Task: estimate the PBEsol+D3 result for BaGeF6 in R-3m (remark: doubtful: it includes the strain energy of another functional's geometry).
Answer: enthalpy of formation -3.3 eV/atom

Task: estimate the DFT (LDA) result for HfV3Ga2N2 in P3m1 (remark: doubtful: it includes the strain energy of another functional's geometry).
Answer: enthalpy of formation -1.0 eV/atom

Q: What does MS-PBEl give for AuAlS2 in R-3m?
A: The enthalpy of formation is -0.7 eV/atom.

Task: estimate the DFT-r2SCAN result for AuRhO2 in P6_3/mmc.
Answer: enthalpy of formation -0.7 eV/atom

Q: What does DFT-PBEsol give for ordered MnIn0.5Al0.5 in P4/mmm?
A: The enthalpy of formation is 0.0 eV/atom.

Q: What does PET-OMat-S (machine-learned potential) give for ordered Sn0.25Si0.375Ge0.375 in Cm?
A: The enthalpy of formation is 0.1 eV/atom.

Task: estimate the DFT-PBEsol result for NaNbS3 in Amm2.
Answer: enthalpy of formation -0.9 eV/atom

Task: estimate the SOGGA result for ordered In0.8Al0.2As0.4Sb0.6 in Imm2.
Answer: enthalpy of formation -0.1 eV/atom

Q: What does AM05 give for Ti4TaRu3Al2 in P4mm (remark: doubtful: it includes the strain energy of another functional's geometry)?
A: The enthalpy of formation is -0.5 eV/atom.

Q: What does DFT-r2SCAN give for SrTaN2 in R-3m?
A: The enthalpy of formation is -1.2 eV/atom.

Task: estimate the DFT-PBEsol result for Ba2LuPdO6 in Fm-3m.
Answer: enthalpy of formation -2.3 eV/atom

Q: What does MACE-MPA-0 (machine-learned potential) give for CaRhSi in P4/nmm?
A: The enthalpy of formation is -0.9 eV/atom.